RPBE gives Ti diffusion along the (10-11)[1-210] symmetric tilt grain boundary in hcp Ru (remark: the same calculation in r2SCAN missed its lab check) a substitutional titanium energy relative to the most stable titanium state there of 0.00 eV and an energy of the Ti–vacancy complex on Ru sites above the most stable Ti configuration there of 1.84 eV.